Computed values

formula  system  method  remark  result
a-InGaZnO₄ at a low density of 5.53 g/cm³  O atom (bonded to 1 In and 2 Ga; 3.22 Å from the defect) at interstitial H (charge -1; as a hydroxyl; nearest metals Ga at 2.4 Å, Zn at 2.5 Å, Ga at 2.7 Å, In at 2.9 Å and Zn at 3.0 Å)  r²SCAN  not checked against measurements; a learned potential made the glass; metals trap two of the electrons, and in HSE06 such forms are almost never as stable as charge +1; includes a lasting rearrangement of the glass; without the cell's charged background, about 0.2 eV higher per unit of positive charge; with the core hole its sign may differ  initial-state O 1s binding energy relative to the average for oxygen in the defect-free film 0.35 eV; initial-state ΔBE(O 1s) vs. the same atom without the defect 0.09 eV
amorphous ternary oxide containing indium and gallium in a mole ratio of 3 to 1  O atom (bonded to 2 In and 1 Ga; to 3 In and 1 Ga without the defect; 2.74 Å from the defect) at an O vacancy holding one H (charge +1; as H on metal; the missing O was bonded to 3 In and 1 Ga; nearest metals Ga at 1.7 Å, In at 2.2 Å, In at 2.5 Å, Ga at 3.3 Å and In at 3.4 Å)  r²SCAN  not checked against measurements; a learned potential made the glass; without the cell's charged background, about 0.2 eV higher per unit of positive charge; with the core hole its sign may differ  initial-state O 1s binding energy relative to the average for oxygen in the defect-free film 0.36 eV; initial-state ΔBE(O 1s) vs. the same atom without the defect 0.08 eV
In-Ga-Zn oxide (amorphous, 3:1:2 metal atomic ratio)  O atom (bonded to 2 In, 1 Ga and 1 Zn; 3.33 Å from the defect) at an O vacancy (charge +2; the missing O was bonded to 1 In, 1 Ga and 2 Zn; nearest metals Zn at 2.6 Å, Zn at 2.9 Å, Ga at 3.1 Å, In at 3.1 Å and In at 3.4 Å)  r²SCAN  not checked against measurements; a learned potential made the glass; includes a lasting rearrangement of the glass; without the cell's charged background, about 0.2 eV higher per unit of positive charge; with the core hole its sign may differ  initial-state O 1s binding energy relative to the average for oxygen in the defect-free film 0.21 eV; initial-state ΔBE(O 1s) vs. the same atom without the defect -0.03 eV
amorphous ternary oxide containing indium and gallium in a mole ratio of 2 to 1  O atom (neighbours Ga at 1.83 Å (which has 4 O), In at 2.12 Å (6 O), In at 2.18 Å (6 O)), melt-quench model no. 1, without defects  r²SCAN  not checked against measurements; a learned potential made the glass  initial-state O 1s binding energy relative to the average for oxygen in the defect-free film -0.36 eV
In-Ga-Zn oxide (amorphous, 4:1:1 metal atomic ratio)  O atom (bonded to 3 In and 1 Ga; 2.99 Å from the defect) at an O vacancy holding one H (charge +1; as H on metal; the missing O was bonded to 3 In and 1 Ga; nearest metals In at 2.2 Å, In at 2.3 Å, Zn at 2.8 Å, In at 2.8 Å and Ga at 3.3 Å)  r²SCAN  not checked against measurements; a learned potential made the glass; without the cell's charged background, about 0.2 eV higher per unit of positive charge; with the core hole its sign may differ  initial-state O 1s binding energy relative to the average for oxygen in the defect-free film 0.87 eV; initial-state ΔBE(O 1s) vs. the same atom without the defect 0.12 eV
In-Ga-Zn oxide (amorphous, 1:3:2 metal atomic ratio)  O atom (bonded to 1 In, 1 Ga and 1 Zn; 2.97 Å from the defect) at an O vacancy holding one H (charge -1; as H on metal; the missing O was bonded to 2 In and 1 Ga; nearest metals In at 1.4 Å, In at 1.8 Å, Ga at 2.3 Å, Zn at 3.4 Å and Zn at 3.4 Å)  r²SCAN  not checked against measurements; a learned potential made the glass; metals trap two of the electrons, and in HSE06 such forms are almost never as stable as charge +1; without the cell's charged background, about 0.2 eV higher per unit of positive charge; with the core hole its sign may differ  initial-state O 1s binding energy relative to the average for oxygen in the defect-free film -0.17 eV; initial-state ΔBE(O 1s) vs. the same atom without the defect -0.12 eV
amorphous ternary oxide containing indium and zinc in a mole ratio of 1 to 5  O atom (of a hydroxyl; neighbours Zn at 1.98 Å (which has 3 O), Zn at 2.06 Å (5 O), In at 2.27 Å (7 O); H at 0.972 Å; 0.97 Å from the defect) at interstitial H (charge -1; as a hydroxyl; nearest metals Zn at 2.4 Å, Zn at 2.5 Å, Zn at 2.5 Å, Zn at 2.5 Å and Zn at 2.6 Å)  r²SCAN  not checked against measurements; a learned potential made the glass; it may ionize in a larger cell; metals trap two of the electrons, and in HSE06 such forms are almost never as stable as charge +1; without the cell's charged background, about 0.2 eV higher per unit of positive charge; with the core hole its sign may differ  initial-state O 1s binding energy relative to the average for oxygen in the defect-free film 0.62 eV; initial-state ΔBE(O 1s) vs. the same atom without the defect 0.48 eV
amorphous ternary oxide containing indium and zinc in a mole ratio of 1 to 1  O atom (bonded to 2 In and 2 Zn; 3.37 Å from the defect) at an O vacancy (charge 0; the missing O was bonded to 2 In and 1 Zn; nearest metals In at 1.7 Å, Zn at 1.7 Å, In at 1.8 Å, Zn at 3.4 Å and Zn at 3.5 Å)  r²SCAN  not checked against measurements; a learned potential made the glass; with the core hole its sign may differ  initial-state O 1s binding energy relative to the average for oxygen in the defect-free film -0.22 eV; initial-state ΔBE(O 1s) vs. the same atom without the defect -0.08 eV
amorphous Ga-Zn oxide (Ga:Zn = 1:1)  O atom (bonded to 1 Ga and 3 Zn; 2.93 Å from the defect) at an O vacancy (charge 0; the missing O was bonded to 2 Ga and 2 Zn; nearest metals Ga at 1.4 Å, Ga at 1.6 Å, Zn at 2.3 Å, Zn at 2.8 Å and Zn at 2.9 Å)  r²SCAN  not checked against measurements; a learned potential made the glass; with the core hole its sign may differ  initial-state O 1s binding energy relative to the average for oxygen in the defect-free film 0.32 eV; initial-state ΔBE(O 1s) vs. the same atom without the defect 0.12 eV
amorphous In-Ga-Zn oxide (In:Ga:Zn = 5:1:6)  O atom (neighbours Zn at 1.95 Å (which has 4 O), Zn at 1.99 Å (4 O), Zn at 2.11 Å (5 O), In at 2.16 Å (6 O); 3.24 Å from the defect) at an O vacancy holding one H (charge +1; as H on metal; the missing O was bonded to 2 In and 2 Zn; nearest metals Zn at 2.2 Å, In at 2.2 Å, Zn at 2.6 Å, Zn at 2.6 Å and In at 2.7 Å)  r²SCAN  not checked against measurements; a learned potential made the glass; without the cell's charged background, about 0.2 eV higher per unit of positive charge; with the core hole its sign may differ  initial-state O 1s binding energy relative to the average for oxygen in the defect-free film 0.08 eV; initial-state ΔBE(O 1s) vs. the same atom without the defect 0.27 eV
In-Ga-Zn oxide (amorphous, 10:1:1 metal atomic ratio)  O atom (bonded to 2 In and 1 Ga; 3.83 Å from the defect) at interstitial H (charge -1; as H on metal; nearest metals In at 1.9 Å, In at 2.3 Å, In at 2.9 Å, Ga at 3.1 Å and Ga at 3.4 Å)  r²SCAN  not checked against measurements; a learned potential made the glass; usually not the lowest form at this charge; without the cell's charged background, about 0.2 eV higher per unit of positive charge; with the core hole its sign may differ  initial-state O 1s binding energy relative to the average for oxygen in the defect-free film -0.12 eV; initial-state ΔBE(O 1s) vs. the same atom without the defect 0.07 eV
In-Ga-Zn oxide (amorphous, 2:1:3 metal atomic ratio)  O atom (neighbours Ga at 1.90 Å (which has 5 O), Zn at 1.99 Å (4 O), Zn at 2.03 Å (4 O), In at 2.61 Å (6 O)), melt-quench model no. 1, without defects  r²SCAN  not checked against measurements; a learned potential made the glass  initial-state O 1s binding energy relative to the average for oxygen in the defect-free film 0.13 eV
In₂O₃ with an amorphous structure  O atom (bonded to 3 In; 3.42 Å from the defect) at interstitial H (charge +1; as a hydroxyl; nearest metals In at 2.5 Å, In at 2.6 Å, In at 2.7 Å, In at 2.8 Å and In at 3.0 Å)  r²SCAN  not checked against measurements; a learned potential made the glass; without the cell's charged background, about 0.2 eV higher per unit of positive charge; with the core hole its sign may differ  initial-state O 1s binding energy relative to the average for oxygen in the defect-free film -0.06 eV; initial-state ΔBE(O 1s) vs. the same atom without the defect -0.10 eV
amorphous In-Ga-Zn oxide (In:Ga:Zn = 2:1:1)  O atom (bonded to 2 In, 1 Ga and 1 Zn; 2.55 Å from the defect) at an O vacancy holding two H (charge +2; as one H on metal and a hydroxyl; the missing O was bonded to 2 Ga and 1 Zn; nearest metals Ga at 1.8 Å, Ga at 1.9 Å, Zn at 2.1 Å, Ga at 2.5 Å and Ga at 3.7 Å)  r²SCAN  not checked against measurements; a learned potential made the glass; without the cell's charged background, about 0.2 eV higher per unit of positive charge; with the core hole its sign may differ  initial-state O 1s binding energy relative to the average for oxygen in the defect-free film 0.53 eV; initial-state ΔBE(O 1s) vs. the same atom without the defect 0.27 eV
amorphous ternary oxide containing gallium and zinc in a mole ratio of 2 to 1  O atom (bonded to 2 Ga and 1 Zn; 3.95 Å from the defect) at an O vacancy holding one H (charge +1; as H on metal; the missing O was bonded to 2 Ga and 1 Zn; nearest metals Ga at 1.8 Å, Zn at 2.0 Å, Ga at 2.5 Å, Zn at 3.1 Å and Ga at 3.3 Å)  r²SCAN  not checked against measurements; a learned potential made the glass; without the cell's charged background, about 0.2 eV higher per unit of positive charge; with the core hole its sign may differ  initial-state O 1s binding energy relative to the average for oxygen in the defect-free film -0.38 eV; initial-state ΔBE(O 1s) vs. the same atom without the defect 0.13 eV
amorphous ternary oxide containing gallium and zinc in a mole ratio of 1 to 5  O atom (bonded to 5 Zn; 3.12 Å from the defect) at interstitial H (charge +1; as a hydroxyl; nearest metals Zn at 2.4 Å, Zn at 2.5 Å, Zn at 2.5 Å, Zn at 2.6 Å and Zn at 2.6 Å)  r²SCAN  not checked against measurements; a learned potential made the glass; without the cell's charged background, about 0.2 eV higher per unit of positive charge; with the core hole its sign may differ  initial-state O 1s binding energy relative to the average for oxygen in the defect-free film -0.11 eV; initial-state ΔBE(O 1s) vs. the same atom without the defect 0.07 eV
In-Ga-Zn oxide (amorphous, 2:3:1 metal atomic ratio)  O atom (bonded to 2 Ga and 1 Zn; to 1 In, 2 Ga and 1 Zn without the defect; 3.45 Å from the defect) at interstitial H (charge +1; as a hydroxyl; nearest metals Ga at 2.6 Å, Zn at 2.6 Å, Ga at 2.6 Å, Ga at 2.9 Å and Ga at 3.3 Å)  r²SCAN  not checked against measurements; a learned potential made the glass; without the cell's charged background, about 0.2 eV higher per unit of positive charge; with the core hole its sign may differ  initial-state O 1s binding energy relative to the average for oxygen in the defect-free film 0.35 eV; initial-state ΔBE(O 1s) vs. the same atom without the defect 0.27 eV
In-Ga-Zn oxide (amorphous, 1:1:4 metal atomic ratio)  O atom (bonded to 2 Ga and 2 Zn; 2.94 Å from the defect) at an O vacancy holding one H (charge +1; as H on metal; the missing O was bonded to 1 In, 1 Ga and 2 Zn; nearest metals Ga at 1.9 Å, Zn at 2.0 Å, In at 2.5 Å, Zn at 2.6 Å and Zn at 3.3 Å)  r²SCAN  not checked against measurements; a learned potential made the glass; without the cell's charged background, about 0.2 eV higher per unit of positive charge; with the core hole its sign may differ  initial-state O 1s binding energy relative to the average for oxygen in the defect-free film 1.46 eV; initial-state ΔBE(O 1s) vs. the same atom without the defect 0.15 eV
amorphous Ga-Zn oxide (Ga:Zn = 1:2)  O atom (bonded to 2 Ga and 1 Zn; 3.54 Å from the defect) at interstitial H (charge -1; as a hydroxyl; nearest metals Zn at 2.3 Å, Zn at 2.4 Å, Ga at 2.6 Å, Ga at 2.6 Å and Ga at 2.9 Å)  r²SCAN  not checked against measurements; a learned potential made the glass; metals trap two of the electrons, and in HSE06 such forms are almost never as stable as charge +1; without the cell's charged background, about 0.2 eV higher per unit of positive charge; with the core hole its sign may differ  initial-state O 1s binding energy relative to the average for oxygen in the defect-free film 0.46 eV; initial-state ΔBE(O 1s) vs. the same atom without the defect -0.01 eV
In-Ga-Zn oxide (amorphous, 2:2:1 metal atomic ratio)  O atom (neighbours In at 2.15 Å (which has 6 O), In at 2.21 Å (5 O), In at 2.34 Å (5 O), In at 2.40 Å (5 O); 2.6 Å from the defect) at interstitial H (charge -1; as H on metal; nearest metals In at 1.9 Å, In at 2.0 Å, In at 2.2 Å, Zn at 2.9 Å and Ga at 3.2 Å)  r²SCAN  not checked against measurements; a learned potential made the glass; usually not the lowest form at this charge; without the cell's charged background, about 0.2 eV higher per unit of positive charge; with the core hole its sign may differ  initial-state O 1s binding energy relative to the average for oxygen in the defect-free film -0.06 eV; initial-state ΔBE(O 1s) vs. the same atom without the defect -0.50 eV
amorphous ternary oxide containing indium and zinc in a mole ratio of 1 to 3  O atom (bonded to 2 In and 2 Zn; 2.71 Å from the defect) at interstitial H (charge -1; as H on metal; nearest metals In at 2.0 Å, In at 2.1 Å, Zn at 2.4 Å, Zn at 2.6 Å and Zn at 2.7 Å)  r²SCAN  not checked against measurements; a learned potential made the glass; usually not the lowest form at this charge; without the cell's charged background, about 0.2 eV higher per unit of positive charge; with the core hole its sign may differ  initial-state O 1s binding energy relative to the average for oxygen in the defect-free film 0.19 eV; initial-state ΔBE(O 1s) vs. the same atom without the defect -0.14 eV
amorphous ternary oxide containing indium and zinc in a mole ratio of 5 to 1  O atom (bonded to 4 In; 3.42 Å from the defect) at an O vacancy holding one H (charge -1; as H on metal; the missing O was bonded to 3 In; nearest metals In at 1.9 Å, In at 2.0 Å, In at 2.4 Å, In at 2.7 Å and Zn at 4.0 Å)  r²SCAN  not checked against measurements; a learned potential made the glass; the structure isn't a minimum in HSE06; it may ionize in a larger cell; metals trap two of the electrons, and in HSE06 such forms are almost never as stable as charge +1; without the cell's charged background, about 0.2 eV higher per unit of positive charge; with the core hole its sign may differ  initial-state O 1s binding energy relative to the average for oxygen in the defect-free film 0.30 eV; initial-state ΔBE(O 1s) vs. the same atom without the defect -0.15 eV
In-Ga-Zn oxide (amorphous, 1:3:6 metal atomic ratio)  O atom (bonded to 3 Ga; 2.71 Å from the defect) at interstitial H (charge -1; as a hydroxyl; nearest metals Zn at 2.5 Å, Zn at 2.6 Å, Zn at 2.7 Å, Ga at 2.8 Å and Ga at 2.8 Å)  r²SCAN  not checked against measurements; a learned potential made the glass; metals trap two of the electrons, and in HSE06 such forms are almost never as stable as charge +1; without the cell's charged background, about 0.2 eV higher per unit of positive charge; with the core hole its sign may differ  initial-state O 1s binding energy relative to the average for oxygen in the defect-free film 0.64 eV; initial-state ΔBE(O 1s) vs. the same atom without the defect -0.07 eV
amorphous ternary oxide containing gallium and zinc in a mole ratio of 5 to 1  O atom (bonded to 1 Ga and 2 Zn; 2.83 Å from the defect) at an O vacancy holding one H (charge +1; as H on metal; the missing O was bonded to 3 Ga; nearest metals Ga at 1.7 Å, Ga at 1.8 Å, Ga at 2.2 Å, Ga at 3.5 Å and Ga at 3.5 Å)  r²SCAN  not checked against measurements; a learned potential made the glass; without the cell's charged background, about 0.2 eV higher per unit of positive charge; with the core hole its sign may differ  initial-state O 1s binding energy relative to the average for oxygen in the defect-free film -0.66 eV; initial-state ΔBE(O 1s) vs. the same atom without the defect 0.23 eV
amorphous ternary oxide containing indium and gallium in a mole ratio of 1 to 5  O atom (bonded to 1 In and 2 Ga; 2.74 Å from the defect) at an O vacancy (charge +2; the missing O was bonded to 1 In and 3 Ga; nearest metals In at 2.0 Å, Ga at 2.2 Å, Ga at 2.4 Å, Ga at 2.8 Å and Ga at 3.3 Å)  r²SCAN  not checked against measurements; a learned potential made the glass; includes a lasting rearrangement of the glass; without the cell's charged background, about 0.2 eV higher per unit of positive charge; with the core hole its sign may differ  initial-state O 1s binding energy relative to the average for oxygen in the defect-free film 0.24 eV; initial-state ΔBE(O 1s) vs. the same atom without the defect 0.31 eV
amorphous ternary oxide containing indium and gallium in a mole ratio of 1 to 2  O atom (bonded to 2 In and 1 Ga; 2.96 Å from the defect) at an O vacancy holding one H (charge -1; as H on metal; the missing O was bonded to 4 In; nearest metals In at 2.0 Å, In at 2.1 Å, In at 2.2 Å, In at 2.8 Å and Ga at 3.3 Å)  r²SCAN  not checked against measurements; a learned potential made the glass; metals trap two of the electrons, and in HSE06 such forms are almost never as stable as charge +1; without the cell's charged background, about 0.2 eV higher per unit of positive charge; with the core hole its sign may differ  initial-state O 1s binding energy relative to the average for oxygen in the defect-free film -0.38 eV; initial-state ΔBE(O 1s) vs. the same atom without the defect -0.39 eV
amorphous ternary oxide containing indium and gallium in a mole ratio of 1 to 1  O atom (neighbours Ga at 1.83 Å (which has 4 O), In at 2.05 Å (5 O), In at 2.19 Å (6 O); 2.9 Å from the defect) at an O vacancy (charge 0; the missing O was bonded to 3 In; nearest metals In at 1.7 Å, In at 1.9 Å, In at 2.6 Å, Ga at 3.4 Å and Ga at 3.5 Å)  r²SCAN  not checked against measurements; a learned potential made the glass; with the core hole its sign may differ  initial-state O 1s binding energy relative to the average for oxygen in the defect-free film -0.19 eV; initial-state ΔBE(O 1s) vs. the same atom without the defect 0.36 eV
amorphous In-Ga-Zn oxide (In:Ga:Zn = 1:4:1)  O atom (bonded to 3 Ga and 1 Zn; 2.92 Å from the defect) at an O vacancy (charge 0; the missing O was bonded to 1 In and 2 Ga; nearest metals Ga at 1.3 Å, Ga at 1.7 Å, In at 2.5 Å, Ga at 3.1 Å and Ga at 3.4 Å)  r²SCAN  not checked against measurements; a learned potential made the glass; with the core hole its sign may differ  initial-state O 1s binding energy relative to the average for oxygen in the defect-free film 0.50 eV; initial-state ΔBE(O 1s) vs. the same atom without the defect 0.10 eV
amorphous In-Ga-Zn oxide (In:Ga:Zn = 4:2:3)  O atom (bonded to 3 In; 2.60 Å from the defect) at an O vacancy holding two H (charge 0; as two H on metals; the missing O was bonded to 3 In; nearest metals In at 2.0 Å, In at 2.2 Å, In at 2.3 Å, Ga at 3.0 Å and Zn at 3.1 Å)  r²SCAN  not checked against measurements; a learned potential made the glass; with the core hole its sign may differ  initial-state O 1s binding energy relative to the average for oxygen in the defect-free film -0.59 eV; initial-state ΔBE(O 1s) vs. the same atom without the defect 0.00 eV
amorphous In-Ga-Zn oxide (In:Ga:Zn = 1:1:2)  O atom (bonded to 1 In and 2 Zn; 3.74 Å from the defect) at an O vacancy holding one H (charge -1; as H on metal; the missing O was bonded to 1 Ga and 2 Zn; nearest metals Ga at 1.8 Å, Zn at 2.0 Å, Zn at 2.6 Å, Zn at 3.2 Å and Zn at 3.7 Å)  r²SCAN  not checked against measurements; a learned potential made the glass; it may ionize in a larger cell; metals trap two of the electrons, and in HSE06 such forms are almost never as stable as charge +1; includes a lasting rearrangement of the glass; without the cell's charged background, about 0.2 eV higher per unit of positive charge; with the core hole its sign may differ  initial-state O 1s binding energy relative to the average for oxygen in the defect-free film -0.46 eV; initial-state ΔBE(O 1s) vs. the same atom without the defect 0.02 eV